- non-crystalline Si3N4 with 4.3 surface NH2 and 4.3 surface NH per square nanometer, reaction N-H* + Ru(tmm)(CO)3 → N-Ru(CO)3(tmm·H)* (Ru(tmm)(CO)3 = tricarbonyl(trimethylenemethane)ruthenium) at a full inhibitor layer of butylamine (bound by BuNH2 → C4H11N*; 1.7 per nm²), less one molecule per cell,, 1.16 nm² cell: rev-vdW-DF2//r²SCAN+rVV10 (remark: not checked against measurements; its edge-sharing tetrahedra may be unusually reactive; one patch of a glass that a learned potential made; the slab has a lower form) ΔE_rxn (separated reactants → adsorbed products) 0.02 eV
- a-Si:H (10% H, H12Si108 cell), one Ne atom, at one cell's bottleneck, in a ring of 9 Si atoms, centred 2.25 Å from the nearest atom of the undisturbed glass, closest contact Ne to Si 2.47 Å: transition-state theory on r²SCAN+rVV10 (remark: not checked against measurements; a learned potential made the glass; uncertain by an order of magnitude or more; a real film may be far more permeable) log10 of that cell's dilute-gas permeability in mol/(m s Pa) at 25 °C -58.6, log10 of that cell's dilute-gas permeability in mol/(m s Pa) at 200 °C -42.0, log10 of that cell's dilute-gas permeability in mol/(m s Pa) at 400 °C -33.6
- the aqueous cleavage of the Si-N bond of Si(NHSiH3)3-NH2 (a cluster model of silicon nitride) by H2SO4, 3 further explicit waters, etchant at 1 mol/L, its parts already together, an alternative to the lowest path found, associative path: ωB97M-V/C-PCM//B3LYP-D4 (remark: this method missed its lab check; rough, as a constrained structure stands in for a saddle; ωB97M-V's Si-N barriers are far below those from measured etch rates) largest free energy barrier at 25 °C measured from the reactants or any preceding minimum 63.5 kJ/mol
- Al(CH3) on Al/Ni-terminated NiAl(110) with 7.5 preadsorbed Cl atoms/nm², 0.94 nm² cell: optB88-vdW//rev-vdW-DF2 (remark: the same calculation in rev-vdW-DF2 missed its lab check on clean surfaces) E_f [reference phases: Al(s), CH4(g), H2(g)] -1.13 eV, shift in adsorption energy vs. the clean surface (positive if weaker) -0.74 eV
- interstitial F in amorphous In-Ga-Zn oxide (In:Ga:Zn = 5:1:3), at a site where it rests at charge -1 as a fluoride ion, with F bonded to Ga at 2.01 Å, In at 2.24 Å, Zn at 2.44 Å, Fermi level at the conduction band minimum, against ½F2: HSE06 (remark: a learned potential made the glass; not checked against measurements; one site in one model) formation energy of the defect in the -1 charge state -3.09 eV
- the intermediate in the aqueous cleavage of the In-O bond of InF2(H2O)-OIn(OH)2(H2O) (a cluster model of In2O3) by HCl, 3 further explicit waters, etchant at 1 mol/L, its parts already together, a path on which the metal first binds the new group; at this point: with the bond whole and a new group other than water on the metal: B3LYP-D4/C-PCM d(In–O) for the bond to the leaving group 2.177 Å, internuclear separation R(In–Cl) of the new bond 2.476 Å, entering group–reaction centre–leaving group bond angle 91 deg
- CuAu-I GaAlAs2, barium replacing gallium (BaGa), an ordered alloy: DD-RSH-CAM (remark: a charge may not be stable; this method missed its lab check on levels) zero-phonon transition energy for electron capture by the q = 0 defect 1.26 eV, relaxation energy E_rel (electron capture, initial charge 0) 0.26 eV, ⟨ħω⟩ (e⁻ capture, initial q = 0) 21 meV, classical activation energy for non-radiative electron capture by a centre of charge 0 0.99 eV, peak photon energy emitted if electron capture by the 0 charge state is radiative 1.01 eV, PL FWHM (300 K, electron capture, initial charge 0) 0.28 eV
- single gas-phase pair of neutral B and Zn atoms, lowest electronic state found: scalar-relativistic r²SCAN energy separation of the two lowest-lying electronic configurations found at an internuclear distance of 0.5 Å 0.33 eV, energy separation of the two lowest-lying electronic configurations found at an internuclear distance of 1.3 Å 0.85 eV, energy separation of the two lowest-lying electronic configurations found at an internuclear distance of 1.4 Å 0.60 eV, energy separation of the two lowest-lying electronic configurations found at an internuclear distance of 1.5 Å 0.34 eV, energy separation of the two lowest-lying electronic configurations found at an internuclear distance of 1.6 Å 0.09 eV, energy separation of the two lowest-lying electronic configurations found at an internuclear distance of 1.8 Å 0.41 eV
- glassy InGaZnO4, O atom (of a hydroxyl; neighbours Zn at 2.10 Å (which has 5 O), In at 2.12 Å (6 O), In at 2.25 Å (6 O); H at 0.975 Å; 0.98 Å from the defect) at interstitial H (charge -1; as a hydroxyl; nearest metals Zn at 2.1 Å, Ga at 2.4 Å, In at 2.5 Å, Zn at 2.6 Å and Zn at 2.7 Å): HSE06 on r²SCAN geometries (remark: such values missed their lab check; a learned potential made the glass; metals trap two of the electrons, and in HSE06 such forms are almost never as stable as charge +1; includes a lasting rearrangement of the glass) nuclear quadrupole coupling constant C_Q of ¹⁷O -5.51 MHz, electric field gradient asymmetry parameter 0.70
- amorphous Ta2O5 with 4.7×10¹⁴ OH/cm², reaction O-H* + Ru(EtCp)2 → O-Ru(EtCp)* + EtCpH (Ru(EtCp)2 = bis(ethylcyclopentadienyl)ruthenium), 1.27 nm² cell: HSE06-D3(BJ)//r²SCAN+rVV10 (remark: r2SCAN+rVV10 missed its lab check on barriers; one patch of a glass that a learned potential made; the slab has a lower form) activation energy E_a referenced to the adsorbed state 1.72 eV, transition-state energy relative to the separated reactants 0.10 eV
- the gas-phase dissociative ionization e⁻ + SiF2(OSiMe3) → SiF(OSiMe3)⁺ + F + 2 e⁻: PBE0-D3(BJ)//ωB97X-D3(BJ) (remark: not checked against measurements) thermochemical reaction threshold ΔE(0 K) 13.46 eV
- gas-phase dissociative ionization e⁻ + InCl3(thf) → InCl2(thf) + Cl⁺ + 2 e⁻, thf: tetrahydrofuran: B2GP-PLYP-D3(BJ)//ωB97X-D3(BJ) (remark: not checked against measurements) thermochemical reaction threshold ΔE(0 K) 16.84 eV